| Crystal | Space group | experiment | Functional | Result |
|---|---|---|---|---|
| KSrHgSb | F$\bar{4}$3m, cubic | - | r²SCAN+rVV10 | computed lowest direct energy gap with spin–orbit effects 0.86 eV |
| Ta4InAlC2 | P-6m2 | - | r²SCAN | heat of formation -0.52 eV per atom |
| C$_{12}$H$_{11}$NO$_3$ | P$\bar{1}$, triclinic | - | r²SCAN+rVV10 | heat of formation -0.23 eV per atom |
| Ti$_3$Ru$_2$Sn$_3$ | P$\bar{6}$2m, hexagonal | - | r²SCAN | mean net atomic charge of Ti from Bader analysis 1.34 e; mean net atomic charge of Ru from Bader analysis -1.42 e; mean net atomic charge of Sn from Bader analysis -0.39 e |
| C$_{17}$H$_{23}$NO$_4$ | P1, triclinic | - | r²SCAN+rVV10 | elastic stiffness C24 -2.0 GPa; elastic stiffness C25 -0.6 GPa; elastic stiffness C26 2.7 GPa; elastic stiffness C34 -3.7 GPa; elastic stiffness C35 -2.2 GPa; elastic stiffness C36 0.5 GPa |
| α-RbN3 | I4/mcm | - | r²SCAN | mean net atomic charge of Rb from Bader analysis 0.87 e; mean net atomic charge of N from Bader analysis -0.29 e |
| HgUCl$_4$ | C2/c, monoclinic | - | r²SCAN+rVV10 | volume per atom 33.1 A^3/atom |
| spinel tin nitride | Fd$\bar{3}$m, cubic | bulk modulus 149 GPa (γ, spinel, equation of state) | r²SCAN | bulk elastic modulus 187 GPa |